Compound; Symmetry; System; Theory; Result; observed
cubic Hg1 Pb26 Se27; Fm3̄m; NM calculation; HSEsol; ρ_calc 8.48 g/cm³; -
cubic Fe2 Ge1 O4; Fd3̄m; -; r2SCAN+U; "ρ_calc 5.50 g/cm³; decomposition energy ΔE_d (compound minus competing phases) -43 meV per atom"; density = 5.55 g/cm³ (spinel)
orthorhombic Ni1 Pb3 Rh1; Pnma; -; r²SCAN; "ρ_calc 11.82 g/cm³; decomposition energy ΔE_d (compound minus competing phases) 92 meV per atom; cohesive energy E_c 3.69 eV atom⁻¹; DOS at E_F 0.45 per eV per atom"; -
ScCo2Sb; Fm-3m; -; r²SCAN; "ρ_calc 8.00 g/cm³; decomposition energy ΔE_d (compound minus competing phases) 144 meV per atom; cohesive energy E_c 4.42 eV atom⁻¹; DOS at E_F 0.16 per eV per atom"; -